{"compound": "AlIn3SbAs3", "space_group": "R3m", "method": "PBE+D3", "computed energy gap [eV]": 0.0}
{"compound": "Y2Al5GaN8", "space_group": "P4/mmm", "system": "in the Y2Sc5GaN8 lattice", "method": "PBEsol", "computed energy gap [eV]": 0.7}
{"compound": "In4TeSe2S", "space_group": "P3m1", "method": "GW (G₀W₀@PBE)", "computed energy gap [eV]": 0.8}
{"compound": "HfZr5N6", "space_group": "C2/m", "method": "r2SCAN", "computed energy gap [eV]": 0.0}